* cubic La2 Nb2 O7 [Fd$\bar{3}$m], double counting: following, bands: pbesol, kelvin: 600: PBEsol+DMFT at 600 K magnetic-ion contribution to the states at the poorer edge of the DMFT gap (0 if there is no gap or a wide band sets it) 0.00 %
* trigonal C2 Er2 Lu1 [P3m1]: DFT-r2SCAN volume per atom 19.5 Å³ per atom
* tetragonal Al3 Fe2 [I4/mmm]: DFT-r2SCAN highest magnetic moment on any atom 1.23 Bohr magnetons, J$_s$ 0.00 T, absolute spin polarisation at the Fermi level 0.00 %, energy gain of the FM state over the most stable alternative spin configuration -37.6 meV per magnetic atom
* monoclinic Ca4 P2 Se1 [Cc]: DFT-r2SCAN formation energy -1.62 eV atom⁻¹
* hexagonal Fe3 Sc1 Si1 Ti1 [P6$_3$mc]: DFT-r2SCAN modulus of rigidity 93 GPa, Young's modulus E 228 GPa
* rhombohedral La1 Te2 Tl1 [R$\bar{3}$m]: r2SCAN+rVV10 mass density 6.65 g/cm3, E$_{hull}$ (compound itself excluded from the hull) -2 meV atom⁻¹, cohesive energy 4.22 eV atom⁻¹
* tetragonal Ba4 Fe1 Mn1 O12 Ta2 [P4$_2$/mmc]: DFT-r2SCAN highest magnetic moment on any atom 3.85 Bohr magnetons, J$_s$ 0.00 T, energy gain of the FM state over the most stable alternative spin configuration -51.6 meV per magnetic atom
* orthorhombic Mo1 N2 Ni1 [Amm2]: DFT-r2SCAN formation energy -0.26 eV atom⁻¹
* Ca4Ru3SbO14 [R-3m]: DFT-r2SCAN bulk modulus B$_0$ 166 GPa
* orthorhombic Ni5 O19 Sr10 [Immm]: r2SCAN+U bulk modulus B$_0$ 114 GPa
* hexagonal yttrium orthoscandate [P6$_3$/mmc]: DFT-r2SCAN volume per atom 13.5 Å³ per atom
* orthorhombic F2 N1 Re1 Se1 Y1 [Immm]: r2SCAN+rVV10 mass density 8.00 g/cm3, E$_{hull}$ (compound itself excluded from the hull) 308 meV atom⁻¹, cohesive energy 5.70 eV atom⁻¹, Fermi-level density of states 0.27 per eV per atom